First-principles data

rutile TiO2, vacancy-mediated Y diffusion on the Ti sublattice, 5- charge state by HSE06 (remark: The guest and the vacancy have formal charges of one sign, so they may repel, and be kept together only by the definition; this method missed its lab check) → migration energy barrier in the [0 0 1] direction 2.05 eV